crystal  symmetry  case  functional  remark  result
Lu3As2S  P-3m1, #164  -  GGA-PBEsol  -  volume per atom 21.0 Å³/atom
LiHg2TlTe2Se2  C2, #5  -  HSE  -  theoretical bandgap energy 0.70 eV
Y3CuSnS7  P63, #173  (0001)-plane biaxial strain: +3%, cell clamped out of plane  r²SCAN  without LO-TO splitting  highest optical phonon frequency at Γ 375 1/cm
YHfN2  R-3m, #166  -  r2SCAN+D3(BJ)-ATM  -  average DOS within approximately ±0.2 eV of the Fermi level 0.213 states/eV per atom; average Fermi velocity 9.198 10⁵ m/s